First-principles data

CsNaSe [P42/mmc]; PBEsol; harmonic average of the effective mass of holes over crystal directions 1.673 m₀
Be4Se3O [Amm2]; r2SCAN; harmonic average of the effective mass of holes over crystal directions 0.420 m₀
Ba4HfGe3O12 [P4/mmm]; WC (remark: doubtful); harmonic average of the effective mass of holes over crystal directions 1.092 m₀
Al3GaS6 [P1]; WC; harmonic average of the effective mass of holes over crystal directions 1.381 m₀; Ga2S3–Al2S3 mixing energy (Cc endmembers as reference) 1.718 meV per atom
PNbO4 [Cmcm]; PBEsol; harmonic average of the effective mass of holes over crystal directions 1.593 m₀
CaBe5P4 [P-3m1]; LDA; harmonic average of the effective mass of holes over crystal directions 0.342 m₀
Li2ZnGeTe2Se2 [P1]; PBEsol; harmonic average of the effective mass of holes over crystal directions 0.344 m₀; G_VRH 13.37 GPa; VRH-averaged elastic modulus E 35.33 GPa; Poisson's ratio from the Hill-averaged bulk and shear moduli 0.321; longitudinal acoustic velocity (polycrystalline average) 3.344 km/s
MgHgSi2As4 [I-4]; AM05; harmonic average of the effective mass of holes over crystal directions 0.171 m₀
Na2MoF5 [P4/mmm]; r2SCAN (remark: not the ground state; doubtful); harmonic average of the effective mass of holes over crystal directions 2.502 m₀
SrCaBi2O6 [R3]; N12; harmonic average of the effective mass of holes over crystal directions 2.671 m₀; G_VRH 43.51 GPa; VRH-averaged elastic modulus E 112.1 GPa; c11 168.3 GPa; c12 84.73 GPa; c13 54.25 GPa
YAgSe2 [P-3m1]; WC; harmonic average of the effective mass of holes over crystal directions 0.306 m₀
Na3LiCl4 [Imm2]; AM05; harmonic average of the effective mass of holes over crystal directions 1.362 m₀
LiHfRhSn [F-43m]; PBEsol; harmonic average of the effective mass of holes over crystal directions 0.619 m₀; G_VRH 74.91 GPa; VRH-averaged elastic modulus E 191.1 GPa; c11 206.7 GPa; c12 109.3 GPa
Fr4SeS5 [Cm]; PBEsol; harmonic average of the effective mass of holes over crystal directions 2.873 m₀; G_VRH 6.71 GPa; VRH-averaged elastic modulus E 17.13 GPa; highest Γ-point phonon frequency of the simulation cell 453.8 cm⁻¹; Fr2Se3–Fr2S3 mixing energy (Cmc21 endmembers as reference) 0.340 meV per atom; Poisson's ratio from the Hill-averaged bulk and shear moduli 0.276
MgCdZn3O5 [Imm2]; HLE17; harmonic average of the effective mass of holes over crystal directions 1.004 m₀
InB3N4 [P-4m2]; GFN1-xTB (tight binding) (remark: doubtful); harmonic average of the effective mass of holes over crystal directions 1.348 m₀
CsKSb2STe2Se [P1]; r2SCAN; harmonic average of the effective mass of holes over crystal directions 2.747 m₀; highest Γ-point phonon frequency of the simulation cell 344.5 cm⁻¹; K2Sb2STe2Se–Cs2Sb2STe2Se mixing energy (P1 endmembers as reference) -4.511 meV per atom
BaMg7O8 [P-6m2]; PBEsol; harmonic average of the effective mass of holes over crystal directions 1.297 m₀; highest Γ-point phonon frequency of the simulation cell 648.2 cm⁻¹
Al5P4As [I-4m2]; mTASK; harmonic average of the effective mass of holes over crystal directions 0.423 m₀
Mg2Ge2PAs3 [C2]; vdW-DF-cx; harmonic average of the effective mass of holes over crystal directions 0.159 m₀
Fr2TlInI6 [Fm-3m]; PBEsol+D3(BJ)-ATM+SOC; harmonic average of the effective mass of holes over crystal directions 0.400 m₀; G_VRH 6.91 GPa; VRH-averaged elastic modulus E 18.48 GPa; c11 40.36 GPa; c12 8.27 GPa
LiAg2SO4F [P-42m]; r2SCAN; harmonic average of the effective mass of holes over crystal directions 1.304 m₀; highest Γ-point phonon frequency of the simulation cell 1064 cm⁻¹
K2AuF [R-3m]; PBEsol; harmonic average of the effective mass of holes over crystal directions 1.597 m₀; G_VRH 8.85 GPa; VRH-averaged elastic modulus E 23.19 GPa; c11 26.75 GPa; c12 12.76 GPa
In2Al3P4Sb [R3m]; mBEEF; harmonic average of the effective mass of holes over crystal directions 0.301 m₀